According to r²SCAN, LaIr3 (R-3m, no. 166) has a cohesive energy of 6.89 eV per atom.

At the r²SCAN+rVV10 level, Tl2SnS3 (C2/m) shows a cohesive energy of 3.40 eV per atom.

According to r²SCAN+rVV10, Na2Zn3(SeO3)4 (C2/c) has a cohesive energy of 3.84 eV per atom.

At the r²SCAN level, scacchite (MnCl2) (R-3m, no. 166) shows a cohesive energy of 3.56 eV per atom. Measurements on it find a cohesive energy of 3.5 eV per atom (heats of formation).

At the r²SCAN level, marcasite-type FeSe2 (Pnnm) shows a cohesive energy of 3.54 eV per atom.

According to r²SCAN, zinc-blende GaN (F-43m) has a cohesive energy of 4.46 eV per atom. When GaN (wurtzite, P63mc) is measured, the cohesive energy is 4.53 eV per atom.

According to RPA, LiOH (P4/nmm, no. 129) (structure relaxed with r2SCAN+rVV10) has a cohesive energy of 3.74 eV per atom. As measured, LiOH (P4/nmm) has a cohesive energy of 1111.1 kJ/mol (298.15 K, atomisation enthalpy at 298 K).

According to r²SCAN+rVV10, rock-salt SrS (Fm-3m) has a cohesive energy of 5.00 eV per atom. As measured, it has a cohesive energy of 910 kJ/mol (heats of formation).

According to r²SCAN, Cs2AgInCl6 double perovskite (Fm-3m) has a cohesive energy of 3.13 eV per atom.

According to r²SCAN, Lu5Sn3 (P63/mcm, no. 193) has a cohesive energy of 4.67 eV per atom.

According to r²SCAN, LiSrAl3N4 (P-1, no. 2) has a cohesive energy of 5.07 eV per atom.

At the r²SCAN+rVV10 level, AlB2-type TiB2 shows a cohesive energy of 6.97 eV per atom. Experimentally, TiB2 (P6/mmm) has a cohesive energy of 1860 kJ/mol.